Calculated properties

With r²SCAN, we obtain for near-interface Si dangling bond (back bonds: 2 Si, 1 O) in Al2O3 on Si(001) (0.6 Å into the Si from interface 1, the upper (001) face of Si against Al2O3, total charge 0, reaction: Si• + H2 → Si-H + H) (remark: one path at one site in one model; may include a change elsewhere in the stack; the same calculation in HSE06 missed its lab check) an energy of the separated products relative to the separated reactants of 1.24 eV.
Calculations on an N dangling bond (backed by two Si) near the interface of Si3N4 on the polar faces of Al0.25Ga0.75N (1.8 Å into the amorphous Si3N4 from interface 2, the N face, (000-1), of Al0.25Ga0.75N against Si3N4, total charge 0, reaction: N• + H2 → N-H + H) with RPBE (remark: one path at one site in one model; not checked against measurements) yield an energy of the separated products relative to the separated reactants of 0.16 eV.
Calculations on a near-interface Ga dangling bond backed by three As, Al2O3 on In0.5Ga0.5As(110) (0.8 Å into the In0.5Ga0.5As from interface 2, the lower (110) face of In0.5Ga0.5As against Al2O3, total charge 0, reaction: Ga• + HF → Ga-F + H) with HISS (remark: one path at one site in one model; not checked against measurements) yield an energy of the separated products relative to the separated reactants of 0.56 eV.
Calculations on an undercoordinated Si atom with a dangling bond and bonds to one O and two Si near the dielectric-semiconductor interface in model 2 of the HfO2/SiO2/Si(001) stack (0.5 Å into the Si from interface 1, the upper (001) face of Si against SiO2, total charge 0, reaction: Si• + H2 → Si-H + H) with RPBE (remark: one path at one site in one model; the same calculation in HSE06 missed its lab check) yield an energy of the separated products relative to the separated reactants of 1.08 eV.
Calculations on a Si dangling bond (backed by three Si, a model of the Pb1 centre) near the interface of SiO2 on (001) silicon (model 2) (1.1 Å into the Si from interface 2, total charge 0, reaction: Si• + HF → Si-F + H) with HISS (remark: one path at one site in one model; an end point may not be fully relaxed; not checked against measurements) yield an energy of the separated products relative to the separated reactants of 0.44 eV.
With HSE, we obtain for Si dangling bond with mixed Ge/O/Si backbonding near the interface of a HfO2/SiO2 stack on Si0.75Ge0.25(001) pseudomorphic to Si (0.6 Å into the Si0.75Ge0.25 from interface 1, the upper (001) face of Si0.75Ge0.25 against SiO2, total charge 0, reaction: Si• + HF → Si-F + H) (remark: one path at one site in one model; an end point may not be fully relaxed; not checked against measurements) an energy of the separated products relative to the separated reactants of -0.01 eV.
With LC-ωPBE, we obtain for a Ga dangling bond back-bonded to three N atoms near the interface of SiO2 on the polar faces of GaN (0.7 Å into the GaN from interface 1, the Ga face, (0001), of GaN against SiO2, total charge 0, reaction: Ga• + HF → Ga-F + H) (remark: one path at one site in one model; an end point may not be fully relaxed; may include a change elsewhere in the stack; not checked against measurements) an energy of the separated products relative to the separated reactants of 0.42 eV.
With HSE, we obtain for an interfacial Ge dangling bond (Si₂Ge back-bonds) at SiO2 on unstrained Si0.25Ge0.75(001) (0.9 Å into the Si0.25Ge0.75 from interface 1, total charge 0, reaction: Ge• + H2 → Ge-H + H) (remark: one path at one site in one model; this method missed its lab check) an energy of the separated products relative to the separated reactants of 1.28 eV.
Calculations on an N dangling bond (backed by two Si) near the interface of Si3N4 on the polar faces of GaN (2.7 Å into the amorphous Si3N4 from interface 1, the Ga face, (0001), of GaN against Si3N4, total charge 0, reaction: N• + H2 → N-H + H) with r²SCAN+rVV10 (remark: one path at one site in one model; not checked against measurements) yield an energy of the separated products relative to the separated reactants of 0.00 eV.
With r²SCAN+rVV10, we obtain for near-interface Si dangling bond (back bonds: 2 Si, 1 O) in HfO2 on Si(001) (0.4 Å into the Si from interface 1, the upper (001) face of Si against HfO2, total charge 0, reaction: Si• + HCl → Si-Cl + H) (remark: one path at one site in one model; not checked against measurements) an energy of the separated products relative to the separated reactants of 0.38 eV.
With r²SCAN+rVV10, we obtain for a near-interface O_3≡Si• defect in the nitrided SiO2/Si-strained Si0.75Ge0.25(110) stack (6.1 Å into the amorphous SiO2 from interface 1, total charge 0, reaction: Si• + HF → Si-F + H) (remark: one path at one site in one model; not checked against measurements) an energy of the separated products relative to the separated reactants of -1.10 eV.